Cd3HgTe4 [Amm2, No. 38] was studied in DFT-HSE06, where its energy of mixing from CdTe and HgTe in the P42/mnm structure equals 0.213 meV/atom. Within SCAN+rVV10, CdHgTe2 [Pmn21] is found to have an energy of mixing from CdTe and HgTe in the P42/mnm structure of 5.131 meV/atom.